Simulation summary

[GGA-PBEsol] Fe2ZnSi (No. 123), uniaxial [001] strain of +4.5%: average transverse strain = -1.474 %
[r²SCAN] Hg4ZnSeTe4 (No. 160), uniaxial [0001] strain of +1%: average transverse strain = -0.290 %